Crystal; Case; Functional; Maximum directional lattice thermal conductivity at 300 K from the Boltzmann transport equation with r2SCAN [W m⁻¹ K⁻¹]; Minimum over directions of the r2SCAN lattice thermal conductivity (LTC) at 300 K [W m⁻¹ K⁻¹]; Maximum-to-minimum directional phonon thermal conductivity ratio at 300 K from the r²SCAN functional; Isotropic average of the lattice thermal conductivity tensor at 300 K without isotopic disorder (phonon Boltzmann equation, r2SCAN meta-GGA) [W m⁻¹ K⁻¹]; Mean relative phonon linewidth at 300 K (r2SCAN) [%]; Proportion of κL due to wave-like phonon tunnelling at 300 K (Boltzmann equation, r2SCAN) [%]
alpha-AlF3; temperature: 300; DFT-r2SCAN; 25.70; 18.27; 1.4; 20.75; 1.0; 3